* γ-InSe (R3m) with P on 3.12% of the Se sites (5.3×10²⁰ cm⁻³), bulk layered crystal, periodic array of neutral dopants, site beside 3 In (in its layer's lower half, along z), at the undoped r2SCAN+rVV10 lattice, site symmetry 3m: r²SCAN+rVV10 (remark: not checked against measurements; another form is close in energy, and other methods may prefer it) mean radius R1 of the first coordination shell of P 2.511 Å, P offset from the regular lattice position 0.06 Å, average distance from the original host atom to its nearest neighbors before substitution 2.645 Å, mean linear eigenstrain of the cell -0.231 %, (c − c₀)/c₀ expected on cell optimisation -1.200 %, lattice strain perpendicular to the c axis upon cell relaxation 0.254 %